{"formula": "indium aluminum nitride InAlN2", "sg": "#160", "case": "+1.6% uniaxial strain along [0001]", "xc": "PET-OMAD-S (machine-learned potential)", "energy relative to the unstrained cell [meV/atom]": 2.987, "uniaxial stress, positive in tension [GPa]": 4.674}